Simulation summary

According to r2SCAN, Y2Sc2AlN5(100) surface (C2/m) (14.1 Å thick) has a CBM depth below vacuum of 2.8 eV.

According to MACE-MPA-0 (machine-learned potential), a neutral Se vacancy in Tl2SeBr6 (I4/m) (36-atom cell, from the pure elements) has a defect formation energy of 2.0 eV.

According to r2SCAN, a (001) slab of ZrGe3 (~10 Å thick, outermost Zr replaced by Sc) has a WF of 4.4 eV.

At the PBEsol level, neutral v_Ag (14-fold site) in CaMg2LaAg4 (R-3m) (supercell size: 32 atoms) shows an electronic DOS in a window of about ±0.4 eV centered on the Fermi energy of 0.579 states/eV per atom.

According to WC, a (010) slab of NaGaO2 (~7 Å thick, outermost Na replaced by Ag) has an ionization potential (IP) of 6.0 eV.

According to r2SCAN, Li_Si in Co2FeSi (Fm-3m) (site fraction 1/8) has a unit-cell parameter a of 5.584 Å, an average bond length at the dopant site (8 nearest neighbors) of 2.453 Å and a relative change in volume per atom of -0.811 %.

At the PET-OMat-S+D3(BJ) (machine-learned potential) level, SrCaGe (F-43m) shows a lowest zone-center optical phonon frequency (negative if imaginary) of 141.2 cm^-1.

According to r2SCAN, RaCaScSbO6 (F-43m) has a formation energy from the elements of -2.9 eV per atom.

At the r2SCAN level, In_Cu in chalcopyrite-type CuPN2 (12.5% In doping) shows a theoretical largest eigenvalue gap in the neighborhood of the Fermi level of 0.904 eV and a theoretical energy gap between occupied and unoccupied states of 0.183 eV.

At the HISS level, Ga5As3Sb2(100) surface (I-4m2) (4.1 Å thick) shows an ionization potential (IP) of 5.5 eV.

At the PBEsol level, a neutral Rh vacancy in Ca6RhPt (P-31c) (32-atom cell, from the pure elements) shows a defect formation energy of 0.8 eV.

According to SevenNet-0 (machine-learned potential), neutral H_i in Na2AgP (Cmcm) (relative to the pure elements, supercell of 32 atoms) has a defect formation energy of 0.0 eV.

According to r2SCAN, BaLa3In2 (Pmc2_1) has an electronic DOS in a window of about ±0.4 eV centered on the Fermi energy of 0.962 states/eV per atom.

According to MACE-MPA-0 (machine-learned potential), TaNbO5 (Cm) has a Voigt–Reuss–Hill shear modulus of 25.72 GPa, a VRH Young's modulus of 68.45 GPa, a mixing energy relative to Ta2O5 and Nb2O5 in the C2/m structure of -3.243 meV/atom, a Poisson's ratio (Voigt–Reuss–Hill average) of 0.330, an isotropic aggregate VP of 4.817 km s⁻¹ and a transverse elastic wave velocity in the polycrystal of 2.424 km s⁻¹.

According to r2SCAN, the (100) surface of BaPt2Zn4 (P42/mnm) (7.9 Å film) has a WF of 3.8 eV.

According to MACE-MPA-0 (machine-learned potential), Ru2PN3 (Pm) has a transverse elastic wave velocity in the polycrystal of 2.168 km s⁻¹ and a Debye temperature (elastic) of 330.0 K.